Calculated properties

formula  method  result
GaAs with 2×10¹³ cm⁻³ Zn at +0.55% strain  VASP (r2SCAN)  binding energy 21.5 meV; rms radius 4.36 nm; freeze-out temperature 31.4 K
Ga-doped Si (1.5×10¹³ cm⁻³) under +0.42% strain  effective-mass theory with HSE06 parameters and dopant level  binding energy 44.6 meV
InP:Cd ([Cd] = 9×10¹⁴ cm⁻³, ε = +0.53%)  VASP (r2SCAN)  binding energy 42.9 meV; rms radius 2.39 nm; freeze-out temperature 78.0 K